Simulation summary

| Crystal | Case | Functional | Remark | Result |
|---|---|---|---|---|
| amorphous SiO₂ with 4.1 OH groups per square nanometer | reaction O-H* + AlCl3 → O-AlCl2* + HCl (first ligand exchange), A = 1.45 nm² per surface cell | ωB97M-V//r²SCAN+rVV10 with a CCSD(T) cluster correction | r2SCAN+rVV10 missed its lab check on barriers; a lower path may exist; one patch of a glass that a learned potential made | activation barrier from the adsorbed state 0.88 eV; ETS − E(separated reactants) -0.95 eV; Ea,rev (from adsorbed products) 0.23 eV; effective energy barrier including the desorption step (largest climb from any state to any later state) 0.88 eV |
| Si(100)-(2×1), with one H on each dimer atom | reaction Si-H* + Ru(cymene)(chd) → Si-Ru(chd)(cymene·H)* (Ru(cymene)(chd) = (1,3-cyclohexadiene)(p-cymene)ruthenium), 1.18 nm² cell | r²SCAN+rVV10 | this method missed its lab check on barriers; a higher saddle may lie on the way; a lower path may exist; crowded by its periodic images | Ea from the adsorbed state 1.08 eV |